Calculated properties

At the r²SCAN-D4/SMD//B3LYP-D4 with no outer waters level, the uptake of one C2H5NO2 molecule by [WO2(OH)2(H2O)2](aq) to produce [WO2(C2H4NO2)(OH)(H2O)](aq) with loss of 2 H2O (ligand, in any protonation state: acetohydroxamate) (remark: not checked against measurements, and ωB97M-V/SMD's mean absolute error on binding constants is 8.1 log units) shows a log10 of the equilibrium constant at 25 °C of 7.7.
According to r²SCAN, an O atom (neighbours Ga at 1.90 Å (which has 4 O), In at 2.11 Å (5 O), In at 2.25 Å (6 O), In at 2.33 Å (6 O)) in a-InGaO (In:Ga = 3:1) (quenched sample no. 3, free of defects) (remark: not checked against measurements; a learned potential made the glass) has an initial-state O 1s binding-energy shift (relative to its element's mean in the defect-free film) of 0.42 eV.
According to rev-vdW-DF2, the band of the bend of SiH bonded to C and two Si (mixed with the skeletal bend at C bonded to four Si; C-Si stretch of SiH2 bonded to C and Si; the highest in wavenumber of 3 such; one mode per cell) at the reacting site after the step Si2H6(g) → Si2H5* + H* (at the two atoms of one dimer (bare Si and bare C)) on (2×1) reconstruction of clean Si(001) (lateral cell size 2.4 nm²) (remark: the product may have lower forms) has a harmonic wavenumber of 797 cm-1.
According to r²SCAN on HSE06 geometries, interstitial Fe in alpha-quartz SiO2 [P3221] (charge +2, spin 2, about C1 symmetry, nucleus: O with 2 Si at 1.65 to 1.68 Å and 1 Fe at 2.21 Å, 2.21 Å from the atom with the most spin) (remark: in a test radical the isotropic part was over 25% off the all-electron value) has an isotropic ¹⁷O hyperfine coupling a of -10.5 MHz and an axial ¹⁷O hyperfine coupling b (A∥ = a + 2b) of -1.89 MHz.
At the GGA-PBEsol level, wurtzite GaN in which Mg replaces 2.08% of the cations and O replaces 2.08% of the anions (single-domain, fully relaxed Ga47MgN47O supercell, one special quasi-random structure) (remark: not checked against measurements) shows a piezoelectric constant e33 of 0.77 C/m², a piezoelectric constant e31 of -0.44 C/m², a piezoelectric constant e15 of -0.30 C/m² and a piezoelectric constant e31,f of a clamped film of -0.63 C/m².
According to PBEsol (partly with r²SCAN force constants) + T-matrix and Boltzmann transport, Na on Al's site in zinc-blende AlP [F-43m] (charge -2, no free-carrier scattering, 1e20 defects/cm³) (remark: the same calculation in r2SCAN missed its lab check on dopants that give free carriers; the defect's scattering is probably a little low) has a lattice thermal conductivity at 200 K of 53.8 W/(m K), a lattice thermal conductivity at 400 K of 29.8 W/(m K) and a lattice thermal conductivity at 600 K of 21.1 W/(m K).
According to r²SCAN, a Ga atom (bonded to 4 O; 3.50 Å from the defect) at an O vacancy holding two H (charge 0; as two H on metals; the missing O was bonded to 3 In; nearest metals In at 2.0 Å, In at 2.4 Å, In at 2.5 Å, In at 2.6 Å and In at 3.1 Å) in amorphous mixed oxide of indium, gallium and zinc in the atomic proportions 5:1:6 (remark: not checked against measurements; a learned potential made the glass; includes a lasting rearrangement of the glass; with the core hole its sign may differ) has an initial-state Ga 1s binding-energy shift (relative to its element's mean in the defect-free film) of -0.27 eV and an initial-state Ga 1s binding-energy shift (relative to the same atom without the defect) of -0.10 eV.
According to HSE, V_O with added Cl near the a-SiO2/a-InGaZnO4 interface (0.3 Å into the a-SiO2 from interface 1) (remark: one site in one model; shallow levels aren't counted) has a stable charge across the gap of amorphous InGaZnO4 of 1 e.
At the ωB97M-V//r²SCAN+rVV10 level, the reaction Ga(CH3)2* + H* → GaCH3* + CH4(g) (elimination from an adsorbed fragment; the group's CH3 leaves with the other site's H) at two bonded surface atoms (Ga-H and N-Ga(CH3)2) on otherwise clean GaN(10-10) (1.32 nm² cell) (remark: not checked against measurements) shows an activation barrier of 2.67 eV and a reverse barrier (from the adsorbed products) of 1.97 eV.
At the PBE0-D3(BJ)//ωB97X-D3(BJ) level, the gas-phase dissociative electron attachment e⁻ + SiEt2Cl2 → SiEtCl2⁻ + C2H5 (remark: not checked against measurements) shows a thermochemical threshold energy at 0 K of 1.58 eV.
According to RPBE//rev-vdW-DF2, the reaction Mo(EtCp)2* + O* → Mo(cyclo[C(CH2CH2)CHCHCHCH])(EtCp)* + OH* on Mo(110) (remark: this method puts whole depositions too far uphill) has a reaction energy (each species adsorbed separately) of 1.21 eV.
According to rev-vdW-DF2 with HSE06 band edges, interstitial Si in hexagonal La2O3 [P-3m1] (with the pure elements as reservoirs) (remark: a lower state may be missing; an unsure finite-size correction; not checked against measurements) has a formation energy with Fermi level in mid gap of 1.03 eV and a most stable charge with Fermi level in mid gap of 4 e.